amorphous In-Ga-Zn oxide (In:Ga:Zn = 1:2:1), O atom (bonded to 3 In and 1 Zn at 2.11 to 2.20 Å), defect-free, quenched sample 8 by HSE06 on r²SCAN geometries (remark: such values missed their lab check; a learned potential made the glass) -> oxygen-17 quadrupolar coupling C_Q -2.00 MHz
a-In–Ga–Zn–O with cation ratio In:Ga:Zn = 1:4:1, O atom (bonded to 1 In, 2 Ga and 1 Zn at 1.88 to 2.20 Å), defect-free, quenched sample 3 by r2SCAN (remark: such values missed their lab check; a learned potential made the glass) -> oxygen-17 quadrupolar coupling C_Q 2.52 MHz, quadrupolar asymmetry parameter η_Q 0.56
amorphous In-Ga-Zn oxide (In:Ga:Zn = 2:1:2), O atom (bonded to 3 In and 1 Ga; 3.33 Å from the defect) at an O vacancy with one H 2.1 Å away (charge -1; as H on metal; the missing O was bonded to 3 In and 1 Zn; the metals nearest to the vacant site are Zn at 1.7 Å, In at 1.7 Å, In at 2.1 Å, In at 2.6 Å and Zn at 3.6 Å) by r2SCAN (remark: such values missed their lab check; a learned potential made the glass; it may ionize in a larger cell; metals trap two of the electrons, and in HSE06 such forms are almost never as stable as charge +1) -> oxygen-17 quadrupolar coupling C_Q -4.62 MHz, quadrupolar asymmetry parameter η_Q 0.60
amorphous Ga-Zn oxide (Ga:Zn = 5:1), O atom (bonded to 3 Ga at 1.84 to 2.06 Å), defect-free, quenched sample 3 by r2SCAN (remark: such values missed their lab check; a learned potential made the glass) -> oxygen-17 quadrupolar coupling C_Q 4.99 MHz, quadrupolar asymmetry parameter η_Q 0.62
amorphous oxide of In and Zn in the atomic ratio 1:2, O atom (bonded to 2 In and 2 Zn; 2.93 Å from the defect) at an O vacancy (charge +2; the missing O was bonded to 1 In and 3 Zn; nearest metals Zn at 2.1 Å, Zn at 2.3 Å, In at 2.6 Å, Zn at 2.9 Å and Zn at 2.9 Å) by HSE06 on r²SCAN geometries (remark: such values missed their lab check; a learned potential made the glass) -> oxygen-17 quadrupolar coupling C_Q -3.30 MHz
amorphous oxide of Ga and Zn in the atomic ratio 2:1, O atom (bonded to 2 Ga at 1.78 to 1.79 Å), defect-free, quenched sample 4 by r2SCAN (remark: such values missed their lab check; a learned potential made the glass) -> oxygen-17 quadrupolar coupling C_Q 4.45 MHz, quadrupolar asymmetry parameter η_Q 0.80
a-In–Ga–Zn–O with cation ratio In:Ga:Zn = 1:3:2, O atom (bonded to 3 Ga at 1.83 to 1.96 Å), defect-free, quenched sample 8 by r2SCAN (remark: such values missed their lab check; a learned potential made the glass) -> oxygen-17 quadrupolar coupling C_Q -3.53 MHz, quadrupolar asymmetry parameter η_Q 0.80
amorphous In-Ga-Zn oxide (In:Ga:Zn = 5:1:6), O atom (bonded to 1 Ga and 3 Zn; 2.76 Å from the defect) at an O vacancy holding two H (charge 0; as one H on metal and a hydroxyl; the missing O was bonded to 2 In and 1 Ga; nearest metals Ga at 1.9 Å, In at 2.3 Å, In at 2.5 Å, Zn at 3.2 Å and Zn at 3.8 Å) by r2SCAN (remark: such values missed their lab check; a learned potential made the glass; it may ionize in a larger cell) -> oxygen-17 quadrupolar coupling C_Q 2.35 MHz, quadrupolar asymmetry parameter η_Q 0.30
a-In–Ga–Zn–O with cation ratio In:Ga:Zn = 3:1:1, O atom (bonded to 2 In, 1 Ga and 1 Zn; to 2 In and 1 Ga without the defect; 3.63 Å from the defect) at interstitial H (charge -1; as a hydroxyl; nearest metals Zn at 2.4 Å, Zn at 2.7 Å, In at 2.7 Å, In at 2.9 Å and In at 2.9 Å) by LAK on r²SCAN geometries (remark: such values missed their lab check; a learned potential made the glass; metals trap two of the electrons, and in HSE06 such forms are almost never as stable as charge +1; includes a lasting rearrangement of the glass) -> oxygen-17 quadrupolar coupling C_Q 1.75 MHz
amorphous oxide of In and Ga in the atomic ratio 2:1, O atom (bonded to 2 In and 1 Ga; 1.84 Å from the defect) at interstitial H (charge +1; as a hydroxyl; nearest metals Ga at 2.4 Å, In at 2.6 Å, Ga at 2.7 Å, In at 2.7 Å and Ga at 2.8 Å) by LAK on r²SCAN geometries (remark: such values missed their lab check; a learned potential made the glass) -> oxygen-17 quadrupolar coupling C_Q 3.97 MHz
a-In–Ga–Zn–O with cation ratio In:Ga:Zn = 2:3:1, O atom (bonded to 2 In and 2 Ga; 2.83 Å from the defect) at an O vacancy holding one H (charge +1; as H on metal; the missing O was bonded to 1 In and 2 Ga; nearest metals Ga at 1.8 Å, In at 2.2 Å, Ga at 2.5 Å, Ga at 3.4 Å and Ga at 3.8 Å) by r2SCAN (remark: such values missed their lab check; a learned potential made the glass) -> oxygen-17 quadrupolar coupling C_Q -3.35 MHz, quadrupolar asymmetry parameter η_Q 0.81
amorphous oxide of Ga and Zn in the atomic ratio 1:1, O atom (bonded to 2 Ga and 1 Zn; 3.55 Å from the defect) at an O vacancy holding one H (charge -1; as H on metal; the missing O was bonded to 2 Ga and 1 Zn; nearest metals Ga at 1.9 Å, Zn at 2.1 Å, Ga at 2.6 Å, Zn at 3.0 Å and Zn at 3.1 Å) by LAK on r²SCAN geometries (remark: such values missed their lab check; a learned potential made the glass; metals trap two of the electrons) -> oxygen-17 quadrupolar coupling C_Q 4.77 MHz
amorphous oxide of Ga and Zn in the atomic ratio 1:5, O atom (bonded to 1 Ga and 2 Zn; 3.54 Å from the defect) at interstitial H (charge -1; as a hydroxyl; nearest metals Zn at 2.5 Å, Zn at 2.5 Å, Zn at 2.6 Å, Zn at 2.6 Å and Zn at 2.9 Å) by r2SCAN (remark: such values missed their lab check; a learned potential made the glass; it may ionize in a larger cell; metals trap two of the electrons, and in HSE06 such forms are almost never as stable as charge +1; includes a lasting rearrangement of the glass) -> oxygen-17 quadrupolar coupling C_Q 5.42 MHz, quadrupolar asymmetry parameter η_Q 0.62
amorphous oxide of In and Ga in the atomic ratio 1:2, O atom (bonded to 1 In and 2 Ga; 2.55 Å from the defect) at interstitial H (charge +1; as a hydroxyl; nearest metals Ga at 2.2 Å, Ga at 2.4 Å, Ga at 2.7 Å, Ga at 2.7 Å and Ga at 2.8 Å) by LAK on r²SCAN geometries (remark: such values missed their lab check; a learned potential made the glass; includes a lasting rearrangement of the glass) -> oxygen-17 quadrupolar coupling C_Q 4.90 MHz
amorphous oxide of In and Ga in the atomic ratio 1:1, O atom (bonded to 1 In and 2 Ga; 3.96 Å from the defect) at interstitial H (charge +1; as a hydroxyl; nearest metals Ga at 2.3 Å, Ga at 2.5 Å, In at 2.7 Å, In at 2.8 Å and Ga at 3.3 Å) by r2SCAN (remark: such values missed their lab check; a learned potential made the glass; includes a lasting rearrangement of the glass) -> oxygen-17 quadrupolar coupling C_Q 4.61 MHz, quadrupolar asymmetry parameter η_Q 0.39
amorphous oxide of In and Zn in the atomic ratio 1:3, O atom (bonded to 1 In and 3 Zn; 3.94 Å from the defect) at an O vacancy (charge 0; the missing O was bonded to 2 In and 1 Zn; nearest metals Zn at 1.2 Å, In at 1.9 Å, In at 2.1 Å, Zn at 3.2 Å and Zn at 3.4 Å) by HSE06 on r²SCAN geometries (remark: such values missed their lab check; a learned potential made the glass; the sign means little, as η is near 1) -> oxygen-17 quadrupolar coupling C_Q -3.04 MHz
amorphous oxide of Ga and Zn in the atomic ratio 1:2, O atom (bonded to 4 Zn at 1.91 to 2.05 Å), defect-free, quenched sample 3 by r2SCAN (remark: such values missed their lab check; a learned potential made the glass) -> oxygen-17 quadrupolar coupling C_Q -1.69 MHz, quadrupolar asymmetry parameter η_Q 0.69
am-In₂O₃, O atom (bonded to 4 In; 3.10 Å from the defect) at an O vacancy holding two H (charge +2; as one H on metal and a hydroxyl; the missing O was bonded to 4 In; nearest metals In at 2.1 Å, In at 2.1 Å, In at 2.4 Å, In at 2.6 Å and In at 3.5 Å) by r2SCAN (remark: such values missed their lab check; a learned potential made the glass; the sign means little, as η is near 1) -> oxygen-17 quadrupolar coupling C_Q -1.20 MHz, quadrupolar asymmetry parameter η_Q 0.95
a-In–Ga–Zn–O with cation ratio In:Ga:Zn = 3:2:1, O atom (bonded to 1 In and 2 Ga at 1.83 to 2.11 Å), defect-free, quenched sample 8 by r2SCAN (remark: such values missed their lab check; a learned potential made the glass) -> oxygen-17 quadrupolar coupling C_Q 5.43 MHz, quadrupolar asymmetry parameter η_Q 0.36
amorphous In-Ga-Zn oxide (In:Ga:Zn = 10:1:1), O atom (bonded to 3 In and 1 Zn; 3.45 Å from the defect) at an O vacancy (charge +2; the missing O was bonded to 2 In and 1 Zn; nearest metals Zn at 1.7 Å, In at 2.5 Å, In at 2.6 Å, In at 3.4 Å and In at 3.5 Å) by r2SCAN (remark: such values missed their lab check; a learned potential made the glass) -> oxygen-17 quadrupolar coupling C_Q 1.80 MHz, quadrupolar asymmetry parameter η_Q 0.65
amorphous In-Ga oxide (In:Ga = 1:5), O atom (bonded to 1 In and 2 Ga; 3.76 Å from the defect) at an O vacancy (charge +2; the missing O was bonded to 3 Ga; nearest metals Ga at 2.1 Å, Ga at 2.3 Å, Ga at 2.7 Å, Ga at 2.7 Å and Ga at 3.8 Å) by HSE06 on r²SCAN geometries (remark: such values missed their lab check; a learned potential made the glass; the sign means little, as η is near 1) -> oxygen-17 quadrupolar coupling C_Q 3.57 MHz
amorphous InGaZnO4 (cooled at 3 K/ps), O atom (bonded to 1 In, 1 Ga and 1 Zn; 3.04 Å from the defect) at an O vacancy holding two H (charge 0; as two H on metals; the missing O was bonded to 2 In and 2 Zn; nearest metals In at 2.0 Å, Zn at 2.0 Å, Zn at 2.2 Å, In at 2.7 Å and Ga at 3.3 Å) by r2SCAN (remark: such values missed their lab check; a learned potential made the glass) -> oxygen-17 quadrupolar coupling C_Q 4.73 MHz, quadrupolar asymmetry parameter η_Q 0.09
amorphous In-Zn oxide (In:Zn = 2:1), O atom (neighbours In at 2.05 Å (which has 5 O), In at 2.13 Å (4 O), In at 2.19 Å (5 O); 3.24 Å from the defect) at an O vacancy (charge 0; the missing O was bonded to 3 In and 1 Zn; nearest metals In at 2.0 Å, In at 2.1 Å, In at 2.5 Å, Zn at 2.8 Å and In at 3.0 Å) by HSE06 on r²SCAN geometries (remark: such values missed their lab check; a learned potential made the glass; it may ionize in a larger cell) -> oxygen-17 quadrupolar coupling C_Q 4.68 MHz, quadrupolar asymmetry parameter η_Q 0.40
a-In–Ga–Zn–O with cation ratio In:Ga:Zn = 3:1:2, O atom (bonded to 2 In and 2 Zn; 2.67 Å from the defect) at an O vacancy (charge 0; the missing O was bonded to 3 In and 1 Ga; nearest metals In at 1.9 Å, In at 2.1 Å, In at 2.3 Å, Ga at 2.9 Å and Zn at 3.3 Å) by r2SCAN (remark: such values missed their lab check; a learned potential made the glass) -> oxygen-17 quadrupolar coupling C_Q 2.24 MHz, quadrupolar asymmetry parameter η_Q 0.60
a-In–Ga–Zn–O with cation ratio In:Ga:Zn = 4:1:1, O atom (bonded to 2 In and 2 Ga; 2.66 Å from the defect) at interstitial H (charge -1; as a hydroxyl; nearest metals Zn at 2.4 Å, In at 2.6 Å, In at 2.7 Å, In at 3.0 Å and In at 3.3 Å) by HSE06 on r²SCAN geometries (remark: such values missed their lab check; a learned potential made the glass; metals trap two of the electrons, and in HSE06 such forms are almost never as stable as charge +1; includes a lasting rearrangement of the glass) -> oxygen-17 quadrupolar coupling C_Q 1.96 MHz
a-In–Ga–Zn–O with cation ratio In:Ga:Zn = 2:1:1, O atom (bonded to 1 In, 1 Ga and 1 Zn at 1.88 to 2.19 Å), defect-free, quenched sample 8 by HSE06 on r²SCAN geometries (remark: such values missed their lab check; a learned potential made the glass) -> oxygen-17 quadrupolar coupling C_Q 4.18 MHz
amorphous oxide of In and Zn in the atomic ratio 5:1, O atom (bonded to 3 In; 3.01 Å from the defect) at interstitial H (charge +1; as a hydroxyl; nearest metals In at 2.6 Å, In at 2.8 Å, In at 2.9 Å, In at 2.9 Å and In at 3.1 Å) by r2SCAN (remark: such values missed their lab check; a learned potential made the glass) -> oxygen-17 quadrupolar coupling C_Q 5.59 MHz, quadrupolar asymmetry parameter η_Q 0.46
a-In–Ga–Zn–O with cation ratio In:Ga:Zn = 1:1:2, O atom (bonded to 2 Ga and 1 Zn; 2.90 Å from the defect) at an O vacancy (charge 0; the missing O was bonded to 2 Ga and 1 Zn; nearest metals Ga at 1.5 Å, Ga at 1.7 Å, Zn at 2.0 Å, Zn at 3.5 Å and Ga at 3.6 Å) by LAK on r²SCAN geometries (remark: such values missed their lab check; a learned potential made the glass) -> oxygen-17 quadrupolar coupling C_Q 4.76 MHz
am-Ga₂O₃, O atom (bonded to 3 Ga; 3.16 Å from the defect) at interstitial H (charge -1; as H on metal; nearest metals Ga at 1.6 Å, Ga at 1.8 Å, Ga at 2.8 Å, Ga at 2.8 Å and Ga at 3.0 Å) by LAK on r²SCAN geometries (remark: such values missed their lab check; a learned potential made the glass; usually not the lowest form at this charge; includes a lasting rearrangement of the glass) -> oxygen-17 quadrupolar coupling C_Q 5.72 MHz